Computed values

According to r2SCAN+rVV10, C9H13ClCuN2O3 in P21 has a mean Bader charge (N) of -1.32 e, a mean Bader charge (H) of 0.20 e, a mean Bader charge (Cu) of 1.09 e, a mean Bader charge (C) of 0.37 e, a mean Bader charge (O) of -1.24 e and a mean Bader charge (Cl) of -0.67 e.
At the r2SCAN+rVV10 level, C9H5ClN2OS in P-1 shows an electrons per atom (filled shells, N 2p) of 3.6, a band centre from the valence band top (filled shells, N 2p) of -3.75 eV, an electrons per atom (filled shells, S 3p) of 3.8, a band centre from the valence band top (filled shells, S 3p) of -3.55 eV, an electrons per atom (filled shells, Cl 3p) of 5.1 and a band centre from the valence band top (filled shells, Cl 3p) of -3.14 eV.
At the DFT (r2SCAN) level, MoCrNi14 in P4/mmm shows a nearest neighbours (Ni–Ni) of 2.46 Å, a nearest neighbours (Cr–Ni) of 2.49 Å and a nearest neighbours (Mo–Ni) of 2.49 Å.
According to DFT (r2SCAN), CaNi4Ga8 in I4/mmm has a plasma frequency of 4.40 eV, a rms Fermi velocity of 6.02 ×10⁵ m/s, a resistivity times mean free path of 16.2 ×10⁻¹⁶ Ω m², a lowest plasma frequency of 3.71 eV, a highest plasma frequency of 4.71 eV and a resistivity times mean free path along best axis of 14.5 ×10⁻¹⁶ Ω m².